First-principles data

Task: estimate the r2SCAN+rVV10 result for PtY8Te4Se3 in R-3m, No. 166.
Answer: dNN(Y–Pt) 2.76 Å, dNN(Y–Se) 2.90 Å and dNN(Y–Te) 3.08 Å

Task: estimate the r2SCAN result for Pd5SbSe in P4/mmm, No. 123.
Answer: DOS at EF with SOC 0.66 per eV per atom

Q: What does r2SCAN give for MoRhPt in I4mm?
A: The average Bader volume per Mo atom is 12.6 Å3, the average Bader volume per Rh atom is 14.8 Å3 and the average Bader volume per Pt atom is 16.8 Å3.

Q: What does r2SCAN give for NiLaSi in P-6m2, No. 187?
A: The bare Drude plasma energy is 4.10 eV, the smallest principal Drude plasma energy ħω_p is 2.08 eV, the lowest plasmon energy is 13.60 eV, the plasmonic figure of merit −ε′/ε″ at 633 nm is 0.06, the solar absorptance of an opaque sample is 41 % and the T_lum (film thickness 10 nm) is 36 %.

Q: What does r2SCAN give for In3Ti3Sc in P63/m, No. 176?
A: The ΔEf is -0.26 eV per atom.

Q: What does r2SCAN+U give for CrBiSbO6 in P42nm, No. 102?
A: The me* (DOS) is 1.3 m₀, the electron effective density of states (Nc) at 300 K is 3.6e+19 per cm³, the energy of the next same-spin conduction band above the lowest conduction band is 0.25 eV, the effective mass of holes is 3.0 m₀, the valence band DOS mass is 8.8 m₀ and the Nv at 300 K is 6.6e+20 per cm³.

Task: estimate the r2SCAN+rVV10 result for Cs2MnNp2S6 in C2/m.
Answer: maximum local spin magnetic moment μ_spin within a sphere 4.40 Bohr magnetons

Task: estimate the r2SCAN result for NbCo2Rh in P4/mmm.
Answer: DOS at the Fermi level 0.65 per eV per atom